In2Si2O7 (C2/m); HSE06 (remark: or more); minimum same-k energy spacing from the lowest conduction band to the next near the conduction band minimum in HSE06 3 eV